DFT results

1. pristine monoclinic ZrO2(001), etch step *ZrBr + HBr(g) → *ZrBr-Br + H (on 1 O), where Br is shared with Zr (HBr splitting its H-Br bond; once the site has reacted with 1 HBr), 1.07 nm² cell: r2SCAN+rVV10 (remark: the saddle may be that of another motion; the surface is metastable, as it has a lower form; charges from the smooth valence density) Bader charge QB (reacting Zr, TS) 2.58 e, Bader charge QB (reacting O, TS) -1.25 e, Bader charge QB (reacting Br, TS) -0.16 e, Bader charge QB (reacting H, TS) 0.17 e